Calculated properties

DFT-PBE run on Y6FeCo2Ni15 (R3m) finished: theoretical k-mesh bandgap (can be wider than the actual bandgap, values under 0.1 eV given as 0) = 0.00 eV
PET-OMAD-S (machine-learned potential) run on Ag3Al5 (P4/mmm), +2% biaxial strain in the (001) plane finished: strain-induced change in total energy = 6.355 meV/atom, mean in-plane stress (negative in compression) = 2.984 GPa